Simulation summary

| Formula | Space group | Functional | Remark | E_form [eV atom⁻¹] |
|---|---|---|---|---|
| orthorhombic Ta2W3Ge2Si8 | Fmm2 | WC | doubtful: it includes the strain energy of another functional's geometry | -0.4 |
| monoclinic Cs2LiGaH4F2 | C2/m | DFT (PBEsol) | - | -1.1 |
| SrAlGe | P-6m2 | DFT (PBE) | - | -0.5 |
| hexagonal TiPdGe | P-62m | revTPSS | doubtful: it includes the strain energy of another functional's geometry | -0.8 |